Calculated properties

| Crystal | Space group | Case | Functional | Remark | Result |
|---|---|---|---|---|---|
| the reaction WOCl4(g) + 2 SiCl4(g) + 7 H2(g) → WSi2(s) + 12 HCl(g) + H2O(g) | - | - | rev-vdW-DF2 | this method missed its lab check, putting depositions too far uphill | electronic reaction energy 6.29 eV; reaction free energy with each gas at 1 bar (200 °C) 4.10 eV; reaction free energy with each gas at 1 bar (300 °C) 3.60 eV; reaction free energy with each gas at 1 bar (400 °C) 3.11 eV |
| the reaction Al(CH3)2Cl2* + RuCl3* → Ru(CH3)Cl3* + Al(CH3)Cl2* on Al-terminated RuAl(100) | - | - | harmonic transition-state theory on r2SCAN+rVV10//rev-vdW-DF2 | the same calculation in rev-vdW-DF2 missed its lab check on barriers; the barrier may be far too high, as the path may not begin at the reactant's lowest pose; only an estimate, as no saddle converged | log10 of the backward rate constant in s⁻¹ (300 °C, per site at unit coverages) -0.5 |
| amorphous SiO2 with 4.1 OH per 100 Å² of surface | - | reaction O-H* + SiMe2(C2H4CF3)(NMe2) → O-SiMe2(C2H4CF3)* + HNMe2 (SiMe2(C2H4CF3)(NMe2) = (dimethylamino)dimethyl(3,3,3-trifluoropropyl)silane), in-plane cell area 1.45 nm² | ωB97M-V//r2SCAN+rVV10 | not checked against measurements; one patch of a glass that a learned potential made; the slab has a lower form | reaction energy (from the separated reactants to the adsorbed products) -1.65 eV; reaction energy (from the separated reactants to the separated products) -1.16 eV; desorption energy of the gaseous product 0.48 eV |
| hcp Ru(0001) / fluorite PtAl2(110) junction | - | stack given from the bottom up, 15/4 in-plane cell matching, maximum strain 1.5%, parallel close-packed rows | RPBE | the same calculation in r2SCAN missed its lab check; an idealized interface; a lower structure may exist | work of adhesion (between the lower Ru and the upper PtAl2) 3.21 J/m² |
| Ru(0001) (clean surface) | - | Hf atom (bonded to 4 O, and to Ru of the surface) of intact adsorbed Hf(OMe)4, areal coverage of 0.99 per square nanometer | r2SCAN+rVV10 | - | shortest bond length Hf-O 1.92 Å; longest bond length Hf-O 2.11 Å; bond length Hf-Ru (to the surface) 2.60 Å; height above the adsorbate-free surface's top heavy atom 2.3 Å |
| monoclinic IGZO | P2/m, monoclinic | substitutional magnesium impurity at the zinc site adjacent to an oxygen vacancy, ordered cation arrangement, O site bonded to 3 In and 1 Zn at 2.12 Å on average, net magnetization 0 μB (q = +2), 1 μB (q = +1) | DFT (r2SCAN) | one charge is never the lowest (negative U); the pair isn't bound at some charges; such values missed their lab check | relaxation energy (charge +2, from the geometry of charge +1) 0.96 eV; Huang Rhys factor (charge +2, from the geometry of charge +1) 49; effective phonon energy (charge +2, along the +2/+1 configuration coordinate) 15 meV; effective phonon energy (charge +1, along the +2/+1 configuration coordinate) 12 meV; emission width at 0 K (hole capture at charge +1) 0.38 eV |
| dicobalt hexacarbonyl tert-butylacetylene adsorbed on Ir(111), with a quarter layer of O in fcc hollows (2×2) | - | non-dissociative adsorption, θ = 0.98 nm⁻² | rev-vdW-DF2 | not checked against measurements; at best metastable, as a reacted form is lower in r2SCAN+rVV10 | adsorption energy (negative if bound) -1.06 eV |
| the reaction Ni(CH3C(CH2)CH3)Cl* → NiCl* + CH3C(CH2)CH3* on Al/Ni-terminated NiAl(110) | - | - | harmonic transition-state theory on r2SCAN+rVV10//rev-vdW-DF2 | the same calculation in rev-vdW-DF2 missed its lab check on barriers; only an estimate, as no saddle converged | log10 of the forward rate constant in s⁻¹ (200 °C) -0.5; log10 of the forward rate constant in s⁻¹ (300 °C) 1.9; log10 of the forward rate constant in s⁻¹ (400 °C) 3.6; log10 of the backward rate constant in s⁻¹ (300 °C, per site at unit coverages) 8.1 |